crystal	system	method	remark	result
gaseous HfCp2⁻	quartet, anion of: bis(cyclopentadienyl)hafnium	ωB97X-D3(BJ)	more diffuse functions might bind the anion more	net Hirshfeld charge on the Hf atom 0.02 e; Hirshfeld charge per Cp ligand -0.51 e; Hirshfeld spin population ρ_spin(Hf) 1.94; Hirshfeld spin population on each cyclopentadienyl ligand 0.53
gaseous HfF3⁻	singlet, anion of: hafnium trifluoride	ωB97X-D3(BJ)	-	net Hirshfeld charge on the Hf atom 0.04 e; net charge on each F atom from Hirshfeld population analysis -0.35 e
gaseous HfMeF⁺	doublet, cation of: fluoro(methyl)hafnium	ωB97X-D3(BJ)	-	net Hirshfeld charge on the Hf atom 1.19 e; Hirshfeld charge of the methyl ligand -0.01 e; net Hirshfeld charge on the F atom -0.18 e; Hirshfeld spin population ρ_spin(Hf) 0.96; Hirshfeld spin population on CH₃ 0.03; Hirshfeld spin population ρ_spin(F) 0.01
gaseous Hf(SMe)4⁺	doublet, cation of: tetrakis(methanethiolato)hafnium	ωB97X-D3(BJ)	-	net Hirshfeld charge on the Hf atom 0.55 e; least positive Hirshfeld charge on one methanethiolato ligand 0.05 e; most positive Hirshfeld charge on one methanethiolato ligand 0.18 e; Hirshfeld spin population ρ_spin(Hf) 0.00; lowest Hirshfeld spin population on one methanethiolato ligand 0.00; highest Hirshfeld spin population on one methanethiolato ligand 0.53
gaseous HfCl(OMe)	name: chloro(methoxo)hafnium	ωB97X-D3(BJ)	-	net Hirshfeld charge on the Hf atom 0.44 e; net Hirshfeld charge on the Cl atom -0.26 e; total Hirshfeld charge of the OCH₃ ligand -0.18 e
gaseous HfFCl⁻	doublet, anion of: chlorofluorohafnium	ωB97X-D3(BJ)	-	net Hirshfeld charge on the Hf atom -0.24 e; net Hirshfeld charge on the F atom -0.36 e; net Hirshfeld charge on the Cl atom -0.41 e; Hirshfeld spin population ρ_spin(Hf) 0.99; Hirshfeld spin population ρ_spin(F) 0.00; Hirshfeld spin population ρ_spin(Cl) 0.01
gaseous Hf(NMe2)2(OiPr)⁺	singlet, cation of: bis(dimethylamido)(isopropoxo)hafnium	ωB97X-D3(BJ)	-	net Hirshfeld charge on the Hf atom 1.01 e; minimum Hirshfeld fragment charge q(NMe₂) of one dimethylamido ligand 0.00 e; maximum dimethylamido ligand charge (Hirshfeld) 0.05 e; OiPr Hirshfeld charge -0.06 e
gaseous HfEt⁺	singlet, rearranged, cation of: ethylhafnium	ωB97X-D3(BJ)	-	net Hirshfeld charge on the Hf atom 0.90 e
gaseous Hf(NMe2)2(OEt)⁻	singlet, anion of: bis(dimethylamido)(ethoxo)hafnium	ωB97X-D3(BJ)	-	net Hirshfeld charge on the Hf atom 0.17 e; minimum Hirshfeld fragment charge q(NMe₂) of one dimethylamido ligand -0.42 e; maximum dimethylamido ligand charge (Hirshfeld) -0.36 e; partial charge of the coordinated ethoxy group in the Hirshfeld scheme -0.39 e
gaseous Hf(MeCp)2	name: bis(methylcyclopentadienyl)hafnium	ωB97X-D3(BJ)	a ground state's spin is unsure	net Hirshfeld charge on the Hf atom 0.24 e; Hirshfeld charge on each methylcyclopentadienyl ligand -0.12 e; Hirshfeld spin population ρ_spin(Hf) 1.50; Hirshfeld spin population on each methylcyclopentadienyl ligand 0.25
gaseous HfH	name: hafnium monohydride	ωB97X-D3(BJ)	-	net Hirshfeld charge on the Hf atom 0.20 e; net Hirshfeld charge on the H atom -0.20 e; Hirshfeld spin population ρ_spin(Hf) 1.01; Hirshfeld spin population ρ_spin(H) -0.01
gaseous Hf(NMe2)2(NEtMe)	name: bis(dimethylamido)(ethylmethylamido)hafnium	ωB97X-D3(BJ)	-	net Hirshfeld charge on the Hf atom 0.47 e; Hirshfeld partial charge on each N(CH3)2 ligand -0.16 e; q_Hirshfeld(NEtMe) -0.15 e; Hirshfeld spin population ρ_spin(Hf) 0.91; Hirshfeld spin population of each N(CH₃)₂ group 0.03; NEtMe spin population (Hirshfeld) 0.03